DFT results

With r2SCAN meta-GGA, we obtain for Ba₂PoF₈ (Imm2, orthorhombic) a cell volume per atom of 15.2 A^3/atom.
With r2SCAN meta-GGA, we obtain for Rb₂GeO₂S (P1̄, triclinic) a cell volume per atom of 23.5 A^3/atom.
Calculations on C₁₀H₁₂F₆O₆ (P2₁/c, monoclinic) with r2SCAN+rVV10 yield a cell volume per atom of 9.0 A^3/atom.
Calculations on CaSnI (R-3m) with r2SCAN+rVV10 yield a cell volume per atom of 35.1 A^3/atom.
Calculations on SrLaPS (R3m) with r2SCAN+rVV10 yield a cell volume per atom of 27.8 A^3/atom.
With r2SCAN meta-GGA, we obtain for Ca2Pd4GaGe3 (P-4m2) a cell volume per atom of 18.7 A^3/atom.
With r2SCAN+U, we obtain for SnCrSrBaO₆ (F4̄3m, cubic) a cell volume per atom of 12.7 A^3/atom.
Calculations on GaRh₉W₂ (P4/mmm, tetragonal) with r2SCAN meta-GGA yield a cell volume per atom of 14.0 A^3/atom.
Calculations on MgNiIrAl (F-43m) with r2SCAN meta-GGA yield a cell volume per atom of 13.3 A^3/atom.
Calculations on CaTlNa₂F₈ (Pmmm, orthorhombic) with r2SCAN meta-GGA yield a cell volume per atom of 13.1 A^3/atom.
Calculations on MgRa₂TeO₆ (Fm3̄m, cubic) with r2SCAN meta-GGA yield a cell volume per atom of 14.2 A^3/atom.
With r2SCAN meta-GGA, we obtain for Fe3AsN (I4/mcm) a cell volume per atom of 11.9 A^3/atom.
With r2SCAN+U, we obtain for V₃Sc₂O₈ (P1̄, triclinic) a cell volume per atom of 10.9 A^3/atom.
With r2SCAN meta-GGA, we obtain for HgCuPbO₄ (Imma, orthorhombic) a cell volume per atom of 13.8 A^3/atom.
Calculations on VHfBr₆ (P3̄1m, trigonal) with r2SCAN+U+rVV10 yield a cell volume per atom of 30.0 A^3/atom.
Calculations on AlPd₄Sc₂Y (R3̄m, rhombohedral) with r2SCAN meta-GGA yield a cell volume per atom of 18.1 A^3/atom.
With r2SCAN meta-GGA, we obtain for Rh₆MnV (P4/mmm, tetragonal) a cell volume per atom of 13.6 A^3/atom.
Calculations on NpSrRa₂O₆ (P2₁/c, monoclinic) with r2SCAN meta-GGA yield a cell volume per atom of 17.8 A^3/atom.
With r2SCAN meta-GGA, we obtain for Ir₆Ni₅Co (Immm, orthorhombic) a cell volume per atom of 12.5 A^3/atom.
Calculations on AgKRbF₆ (Cm, monoclinic) with r2SCAN meta-GGA yield a cell volume per atom of 15.7 A^3/atom.
With r2SCAN+rVV10, we obtain for Sn₃BaS₄ (Pm, monoclinic) a cell volume per atom of 26.4 A^3/atom.
Calculations on Cu₅Pt₂Rh (I4/mmm, tetragonal) with r2SCAN meta-GGA yield a cell volume per atom of 12.8 A^3/atom.
Calculations on LaPtSiN (P4/nmm) with r2SCAN meta-GGA yield a cell volume per atom of 16.8 A^3/atom.
With r2SCAN meta-GGA, we obtain for Al₂Ga₇Zn₂ (C2/m, monoclinic) a cell volume per atom of 17.8 A^3/atom.